## palladium silicide (space group I4/mmm)
vdW-DF2 results
bulk modulus: 110 GPa

## PbCd3Te4 (space group Cm)
PET-OMAD-S (machine-learned potential) results
bulk modulus: 26 GPa

## Ca3SeC3 (space group P-6m2)
SG4 results
bulk modulus: 63 GPa

## La2RuP (space group Amm2)
GGA-PBEsol results
bulk modulus: 74 GPa

## La2ScZn (space group P4mm)
HSE06 hybrid DFT results
remark: doubtful: it relaxed to a cell whose proportions differ from the given one's by over 8%
bulk modulus: 37 GPa

## InGaS2Te (space group Cc)
GGA-PBEsol results
bulk modulus: 21 GPa

## LaCuSb (space group P-6m2)
HSE06 hybrid DFT results
bulk modulus: 76 GPa

## ZrSe5 (space group Cmcm)
PET-OMAD-S+D3(BJ) (machine-learned potential) results
bulk modulus: 38 GPa

## La4S2TeSeH4 (space group C2/m)
HSE12 results
bulk modulus: 76 GPa

## ordered Zr0.5Ti0.5Ir3 (space group P4/mmm)
GGA-PBEsol results
bulk modulus: 310 GPa

## BaHfN2O8 (space group C2/m)
SevenNet-0+D3(BJ) (machine-learned potential) results
bulk modulus: 53 GPa

## ordered Cd0.5Hg0.5Se0.25Te0.75 (space group P3m1)
GGA-PBEsol results
bulk modulus: 43 GPa